K3NpSb3Se8 [R-3m] | r2SCAN+rVV10 | Sb 5s-band center vs. VBM (occupied states): -8.05 eV | per-atom electron population of the occupied Sb(5p) states: 2.3 | per-atom electron population of the occupied Se(4p) states: 4.7 | Se 4p-band center vs. VBM (occupied states): -2.27 eV
monoclinic Ba6I3IrS2 [C2/m, No. 12] | r2SCAN+rVV10 | Ba 5p-band center vs. VBM (occupied states): -14.53 eV | Ir 5d-band center vs. VBM (occupied states): -2.15 eV | S 3p-band center vs. VBM (occupied states): -3.85 eV
Cs2Rh2NpS6 [C2/m] | r2SCAN+rVV10 | Np 5f-band center vs. VBM (occupied states): -0.49 eV | S 3p-band center vs. VBM (occupied states): -2.96 eV